DFT results

transition-state theory on PBEsol run on single Sb adatom at an A step (with a square microfacet) of Pd(111) (remark: the same calculation in r2SCAN+rVV10 missed its lab check on barriers) finished: rate per path of hopping along the step's foot (25 °C) = 2100 s⁻¹, rate per path of hopping along the step's foot (100 °C) = 140000 s⁻¹, rate per path of hopping along the step's foot (250 °C) = 1.8e+07 s⁻¹, rate per path of hopping along the step's foot (400 °C) = 2.6e+08 s⁻¹
transition-state theory on r²SCAN+rVV10 with PBEsol's prefactor run on a single Rh adatom at a B step (with a triangular microfacet) of Hf(0001) (remark: this method missed its lab check on barriers; the slab's magnetism may be an artefact; only a scale, as the barrier is under 3 kT) finished: rate per path of hopping along the step's foot (400 °C) = 1.3e+11 s⁻¹
transition-state theory on RPBE with r²SCAN+rVV10's prefactor run on single Co adatom at an A step (with a square microfacet) of Zn(0001) (remark: the same calculation in r2SCAN+rVV10 missed its lab check on barriers; the adatom is metastable, as it's lower once it enters or rearranges the surface; only a scale, as the barrier is under 3 kT) finished: rate per path of hopping along the step's foot (25 °C) = 3.4e+12 s⁻¹, rate per path of hopping along the step's foot (100 °C) = 3.6e+12 s⁻¹, rate per path of hopping along the step's foot (250 °C) = 3.8e+12 s⁻¹, rate per path of hopping along the step's foot (400 °C) = 4e+12 s⁻¹
transition-state theory on RPBE with r²SCAN+rVV10's prefactor run on single Sn adatom at an A step (with a square microfacet) of Cu(111) (remark: the same calculation in r2SCAN+rVV10 missed its lab check on barriers) finished: rate per path of hopping along the step's foot (25 °C) = 6.3e+08 s⁻¹, rate per path of hopping along the step's foot (100 °C) = 3.2e+09 s⁻¹, rate per path of hopping along the step's foot (250 °C) = 2e+10 s⁻¹, rate per path of hopping along the step's foot (400 °C) = 5.6e+10 s⁻¹
transition-state theory on r²SCAN+rVV10 with PBEsol's prefactor run on isolated Bi(ads) at step B (triangular microfacet) of Ti(0001) (remark: this method missed its lab check on barriers; only a scale, as the barrier is under 3 kT) finished: rate per path of hopping along the step's foot (25 °C) = 1.1e+11 s⁻¹, rate per path of hopping along the step's foot (100 °C) = 1.8e+11 s⁻¹, rate per path of hopping along the step's foot (250 °C) = 3.3e+11 s⁻¹, rate per path of hopping along the step's foot (400 °C) = 4.5e+11 s⁻¹
transition-state theory on PBEsol run on single Mn adatom at a close-packed step of V(110) (remark: the same calculation in r2SCAN+rVV10 missed its lab check on barriers; functionals disagree on its spin) finished: rate per path of hopping along the step's foot (25 °C) = 1.9e+08 s⁻¹, rate per path of hopping along the step's foot (100 °C) = 1.5e+09 s⁻¹, rate per path of hopping along the step's foot (250 °C) = 1.5e+10 s⁻¹, rate per path of hopping along the step's foot (400 °C) = 5.2e+10 s⁻¹
transition-state theory on PBEsol with r²SCAN+rVV10's prefactor run on isolated Zn(ads) at step B (triangular microfacet) of Au(111) (remark: the same calculation in r2SCAN+rVV10 missed its lab check on barriers; only a scale, as the barrier is under 3 kT) finished: rate per path of hopping along the step's foot (400 °C) = 1.4e+11 s⁻¹
transition-state theory on r²SCAN+rVV10 with RPBE's prefactor run on single Hf adatom at an A step (with a square microfacet) of Co(0001) (remark: this method missed its lab check on barriers) finished: rate per path of hopping along the step's foot (25 °C) = 2.1e+10 s⁻¹, rate per path of hopping along the step's foot (100 °C) = 4.9e+10 s⁻¹